Simulation summary

a single Ga adatom on Pt(100) | r2SCAN+rVV10 | adatom–Pt bond length (shortest) at the lowest-barrier diffusion transition state: 2.40 Å | h_TS of the easiest hop (zero at the clean surface's outermost atom): 1.98 Å | Bader charge at the transition state of the lowest-barrier hop: 0.62 e | magnitude of the Hirshfeld atomic spin population N↑ − N↓ of the adatom at the easiest hop's saddle point: 0.00 Bohr magnetons